the As + Rh system (two neutral atoms in free space) (lowest electronic state found, classical scattering by the repulsive part of the potential, by centre-of-mass energy) was studied in scalar-relativistic CCSD(T) (remark: not checked against measurements), where its σ_MT(E = 100 eV) equals 4.37 Å², its σ_MT(E = 300 eV) equals 2.85 Å², its σ_MT(E = 1000 eV) equals 1.55 Å² and its σ_MT(E = 3000 eV) equals 0.823 Å².
Within scalar-relativistic PBE0, the Cl + Cs system (two neutral atoms in free space) (lowest electronic state found, classical scattering by the repulsive part of the potential, by centre-of-mass energy) (remark: not checked against measurements) is found to have a σ_MT(E = 100 eV) of 4.97 Å², a σ_MT(E = 300 eV) of 2.91 Å², a σ_MT(E = 1000 eV) of 1.41 Å² and a σ_MT(E = 3000 eV) of 0.679 Å².
the Ti + Sb system (two neutral atoms in free space) (lowest electronic state found, classical scattering by the repulsive part of the potential, by centre-of-mass energy) was studied in scalar-relativistic ωB97M-V (remark: not checked against measurements), where its σ_MT(E = 100 eV) equals 4.69 Å², its σ_MT(E = 300 eV) equals 2.83 Å², its σ_MT(E = 1000 eV) equals 1.45 Å² and its σ_MT(E = 3000 eV) equals 0.742 Å².
the Ga + Ir system (two neutral atoms in free space) (lowest electronic state found, classical scattering by the repulsive part of the potential, by centre-of-mass energy) was studied in scalar-relativistic CCSD(T) (remark: not checked against measurements), where its σ_MT(E = 100 eV) equals 4.54 Å².